Computed values

amorphous Ga25Se75 by r2SCAN+rVV10 (remark: a learned potential made the glass) -> mass density ρ$_{m}$ 4.485 g/cm³, E 21.3 GPa, average coordination number 2.73, bond length averaged over all bonds 2.413 Å, formation energy relative to the pure elements -0.329 eV atom⁻¹
amorphous Zn$_{0.29}$Sn$_{0.27}$In$_{0.24}$Ga$_{0.2}$O$_{1.49}$ by r2SCAN+rVV10 (remark: a learned potential made the glass) -> mass density ρ$_{m}$ 6.252 g/cm³, E 112 GPa, ⟨CN_cation⟩ 5.17, bond length averaged over all bonds 2.046 Å, formation energy relative to the pure elements -1.77 eV atom⁻¹
amorphous Hf82Zr18 oxynitride with 18% N by r2SCAN+rVV10 (remark: a learned potential made the glass) -> mass density ρ$_{m}$ 8.816 g/cm³, E 146 GPa, ⟨CN_cation⟩ 6.18, bond length averaged over all bonds 2.123 Å, formation energy relative to the pure elements -3.30 eV atom⁻¹
amorphous Ta$_{0.56}$Nb$_{0.44}$O$_{2.5}$ by r2SCAN+rVV10 (remark: a learned potential made the glass) -> mass density ρ$_{m}$ 5.855 g/cm³, E 78.6 GPa, ⟨CN_cation⟩ 5.55, bond length averaged over all bonds 1.958 Å, formation energy relative to the pure elements -2.94 eV atom⁻¹
amorphous Ga$_{0.39}$Sn$_{0.32}$In$_{0.29}$O$_{1.66}$ by r2SCAN+rVV10 (remark: a learned potential made the glass) -> mass density ρ$_{m}$ 6.228 g/cm³, E 121 GPa, ⟨CN_cation⟩ 5.34, bond length averaged over all bonds 2.035 Å, formation energy relative to the pure elements -1.86 eV atom⁻¹
amorphous Hf62Al32Nb6 oxide by r2SCAN+rVV10 (remark: a learned potential made the glass) -> mass density ρ$_{m}$ 7.484 g/cm³, E 152 GPa, ⟨CN_cation⟩ 5.80, bond length averaged over all bonds 2.022 Å, formation energy relative to the pure elements -3.51 eV atom⁻¹
amorphous La51Ti27Zr22 oxide by r2SCAN+rVV10 (remark: a learned potential made the glass) -> mass density ρ$_{m}$ 5.502 g/cm³, E 92.0 GPa, ⟨CN_cation⟩ 6.45, bond length averaged over all bonds 2.294 Å, formation energy relative to the pure elements -3.64 eV atom⁻¹
amorphous Zr$_{0.55}$Hf$_{0.21}$Ba$_{0.17}$Sc$_{0.07}$O$_{1.795}$ by r2SCAN+rVV10 (remark: a learned potential made the glass) -> mass density ρ$_{m}$ 6.042 g/cm³, E 108 GPa, ⟨CN_cation⟩ 6.48, bond length averaged over all bonds 2.261 Å, formation energy relative to the pure elements -3.63 eV atom⁻¹
amorphous Bi$_{0.57}$Nb$_{0.25}$Ga$_{0.18}$O$_{1.75}$ by r2SCAN+rVV10 (remark: a learned potential made the glass) -> mass density ρ$_{m}$ 7.097 g/cm³, E 56.7 GPa, ⟨CN_cation⟩ 5.31, bond length averaged over all bonds 2.147 Å, formation energy relative to the pure elements -1.93 eV atom⁻¹
amorphous Ni84Zr9N7 by r2SCAN (remark: a learned potential made the glass) -> mass density ρ$_{m}$ 8.499 g/cm³, average coordination number 11.6, bond length averaged over all bonds 2.515 Å, formation energy relative to the pure elements -0.0631 eV atom⁻¹
amorphous Sb21Se54Te25 by r2SCAN+rVV10 (remark: a learned potential made the glass) -> mass density ρ$_{m}$ 5.206 g/cm³, E 18.9 GPa, bond length averaged over all bonds 2.638 Å, formation energy relative to the pure elements -0.0415 eV atom⁻¹
amorphous Ta$_{0.44}$Zr$_{0.33}$Al$_{0.23}$O$_{2.105}$ by r2SCAN+rVV10 (remark: a learned potential made the glass) -> mass density ρ$_{m}$ 6.299 g/cm³, E 117 GPa, ⟨CN_cation⟩ 5.73, bond length averaged over all bonds 2.002 Å, formation energy relative to the pure elements -3.25 eV atom⁻¹
amorphous As27Ge18Sb10Te36.9Se8.1 by a learned potential -> ρ$_{mass}$ 5.195 g/cm³, atomic number density ρ$_{0}$ 31.61 atoms/nm³, average coordination number 2.854
amorphous SiO$_{x}$N$_{y}$ (N/(N+O) = 0.63) by r2SCAN+rVV10 (remark: a learned potential made the glass) -> mass density ρ$_{m}$ 2.906 g/cm³, E 198 GPa, ⟨CN_cation⟩ 4.05, bond length averaged over all bonds 1.710 Å, formation energy relative to the pure elements -1.65 eV atom⁻¹
amorphous Mo$_{50}$Nb$_{32}$Ni$_{18}$ by r2SCAN (remark: a learned potential made the glass) -> mass density ρ$_{m}$ 9.280 g/cm³, average coordination number 12.7, bond length averaged over all bonds 2.857 Å, formation energy relative to the pure elements 0.161 eV atom⁻¹
amorphous Si$_{0.59}$Al$_{0.35}$Ti$_{0.06}$O$_{1.825}$ by a learned potential -> ρ$_{mass}$ 2.404 g/cm³, atomic number density ρ$_{0}$ 70.41 atoms/nm³, ⟨CN_cation⟩ 4.104
amorphous Co$_{74}$Ga$_{5}$P$_{21}$ by r2SCAN (remark: a learned potential made the glass) -> mass density ρ$_{m}$ 8.034 g/cm³, average coordination number 11.8, bond length averaged over all bonds 2.485 Å, formation energy relative to the pure elements -0.129 eV atom⁻¹
amorphous Si$_{0.53}$Li$_{0.35}$Ti$_{0.12}$O$_{1.475}$ by r2SCAN+rVV10 (remark: a learned potential made the glass) -> mass density ρ$_{m}$ 2.575 g/cm³, E 76.7 GPa, ⟨CN_cation⟩ 4.14, bond length averaged over all bonds 1.800 Å, formation energy relative to the pure elements -2.89 eV atom⁻¹
amorphous Al23Ge17Te60 oxide by r2SCAN+rVV10 (remark: a learned potential made the glass) -> mass density ρ$_{m}$ 4.842 g/cm³, E 51.0 GPa, ⟨CN_cation⟩ 4.12, bond length averaged over all bonds 1.871 Å, formation energy relative to the pure elements -1.63 eV atom⁻¹
amorphous Si$_{0.75}$Ba$_{0.25}$O$_{x}$N$_{y}$ (N/(N+O) = 0.21) by r2SCAN+rVV10 (remark: a learned potential made the glass) -> mass density ρ$_{m}$ 3.430 g/cm³, E 74.5 GPa, ⟨CN_cation⟩ 4.86, bond length averaged over all bonds 2.117 Å, formation energy relative to the pure elements -2.66 eV atom⁻¹
amorphous Al$_{0.54}$Sr$_{0.46}$O$_{x}$N$_{y}$ (N/(N+O) = 0.31) by r2SCAN+rVV10 (remark: a learned potential made the glass) -> mass density ρ$_{m}$ 3.870 g/cm³, E 99.3 GPa, ⟨CN_cation⟩ 5.07, bond length averaged over all bonds 2.278 Å, formation energy relative to the pure elements -2.55 eV atom⁻¹
amorphous Zr$_{0.6}$Sr$_{0.4}$O$_{1.6}$ by r2SCAN+rVV10 (remark: a learned potential made the glass) -> mass density ρ$_{m}$ 4.966 g/cm³, E 95.8 GPa, ⟨CN_cation⟩ 6.33, bond length averaged over all bonds 2.313 Å, formation energy relative to the pure elements -3.53 eV atom⁻¹
amorphous Al$_{0.52}$Si$_{0.3}$Y$_{0.18}$O$_{x}$N$_{y}$ (N/(N+O) = 0.13) by r2SCAN+rVV10 (remark: a learned potential made the glass) -> mass density ρ$_{m}$ 3.366 g/cm³, E 114 GPa, ⟨CN_cation⟩ 4.59, bond length averaged over all bonds 1.890 Å, formation energy relative to the pure elements -2.99 eV atom⁻¹
amorphous Co72P20Ta8 by r2SCAN (remark: a learned potential made the glass) -> mass density ρ$_{m}$ 9.230 g/cm³, average coordination number 11.9, bond length averaged over all bonds 2.511 Å, formation energy relative to the pure elements -0.155 eV atom⁻¹